Simulation summary

Calculations on Ba2InSbO (P21/m) with r²SCAN+rVV10 yield an enthalpy of formation of -1.64 eV per atom.
Calculations on Ti$_3$NbCo (C2/m) with DFT-r2SCAN yield an enthalpy of formation of -0.10 eV per atom.
Calculations on K$_3$InPu$_2$O$_9$ (P$\bar{3}$m1) with DFT-r2SCAN yield an enthalpy of formation of -2.37 eV per atom.
Calculations on Sc4Nb2In3C3 (C2/c) with DFT-r2SCAN yield an enthalpy of formation of -0.68 eV per atom.
With DFT-r2SCAN, we obtain for Sr$_6$CeO$_8$ (Fm$\bar{3}$m) an enthalpy of formation of -3.11 eV per atom.
Calculations on C$_6$H$_{10}$CoO$_6$ (C2/c) with r²SCAN+U+rVV10 yield an enthalpy of formation of -0.65 eV per atom.
Calculations on CrNi$_6$Cu (P4/mmm) with DFT-r2SCAN yield an enthalpy of formation of 0.03 eV per atom.
With r²SCAN+rVV10, we obtain for TlSrGeCl5 (C2/c) an enthalpy of formation of -1.69 eV per atom.
Calculations on Y5Ni (C2/m) with DFT-r2SCAN yield an enthalpy of formation of -0.05 eV per atom.
With r²SCAN+U, we obtain for Fe$_2$P$_5$O$_{16}$ (P2/c) an enthalpy of formation of -2.20 eV per atom.
With DFT-r2SCAN, we obtain for Ti$_4$Ta$_2$Nb$_2$Mo (P$\bar{1}$) an enthalpy of formation of -0.01 eV per atom.
With r²SCAN+U+rVV10, we obtain for Rb$_3$Ti$_2$Cl$_9$ (Cmc2$_1$) an enthalpy of formation of -2.12 eV per atom.